crystal  symmetry  case  functional  remark  result
ScAl7N8  Cm  Ce on Sc's site, an ordered alloy  DD-RSH-CAM  a further charge may be stable; not checked against measurements  maximum stable charge state 1 e; minimum stable charge q_min 0.00 e
an O vacancy holding one H in amorphous SnO2  -  mean over sites  HISS  a learned potential made the glass; not checked against measurements; in r2SCAN it would probably ionise first at some sites  easiest single-hop barrier for conversion of metal-bound hydrogen to hydroxyl, charge state +1 0.98 eV; lowest saddle-point energy relative to the initial site for one H hop between metals, q = +1 1.73 eV
initially clean GaAs(110) with 1.5 Cl atoms added per nm²  -  recoil ejection of AsCl from the surface, AsCl launched as a whole along the outward normal, its As having 3 bonds to surface Ga and lying 1.99 Å below the outermost atom, 1.35 nm² surface cell, T = 0 K  PBEsol on r2SCAN geometries  not checked against measurements  neutral AsCl removal energy at frozen geometry 4.69 eV
amorphous Ga-Zn-O with Ga:Zn = 1:2  -  O atom (bonded to 4 Zn; 3.19 Å from the defect) at an O vacancy (charge 0; the missing O was bonded to 1 Ga and 2 Zn; nearest metals Zn at 1.3 Å, Ga at 1.6 Å, Zn at 2.2 Å, Zn at 3.4 Å and Ga at 3.4 Å)  r2SCAN meta-GGA  such values missed their lab check; a learned potential made the glass  ¹⁷O quadrupole coupling constant (C_Q) 2.01 MHz; EFG tensor asymmetry 0.76
amorphous In-Ga-O with In:Ga = 1:5  -  O atom (neighbours Ga at 1.86 Å (which has 4 O), Ga at 1.87 Å (5 O), Ga at 2.09 Å (5 O)), defect-free quenched configuration #3, spectral broadening 1 eV, measured ZnO peak used as the energy calibration standard  r2SCAN with a full core hole  such values missed their lab check; a learned potential made the glass  O K-edge XANES onset energy at σ = 0.25 Mb 532.65 eV; centroid energy of the O K-edge absorption spectrum between 528 and 548 eV 538.78 eV; position of the 1st of 2 absorption peaks at the O K edge 534.4 eV; O K-edge photoabsorption peak location (no. 2 of 2) 539.7 eV
amorphous Ga-Zn-O with Ga:Zn = 2:1  -  O atom (bonded to 2 Ga and 1 Zn; 2.20 Å from the defect) at an O vacancy (charge 0; the missing O was bonded to 2 Ga and 1 Zn; nearest metals Ga at 1.6 Å, Zn at 1.8 Å, Ga at 2.3 Å, Ga at 2.5 Å and Zn at 3.4 Å)  LAK on r2SCAN geometries  such values missed their lab check; a learned potential made the glass  ¹⁷O quadrupole coupling constant (C_Q) 4.05 MHz
rutile germanium dioxide  #136  Tc atom occupying a Ge lattice site, net magnetization 2 μB (q = +1), 3 μB (q = 0)  HISS  from an extrapolated curve; such barriers missed their lab check, and real ones can be far lower  hole capture barrier Eb (classical, CCD, initial charge state q = 0) 0.10 eV
aqueous cleavage of the Si-O bond of Si(OH)2-O in the ring Si(OH)2O(SiH2O)3 (a cluster model of SiO2) by HF with HCl  -  3 additional explicit water molecules, 1 M preassociated etchant, associative pathway  r2SCAN-D4/SMD//B3LYP-D4  this method missed its lab check  G(product complex) − G(separated reactants) at 25 °C 4.5 kJ mol⁻¹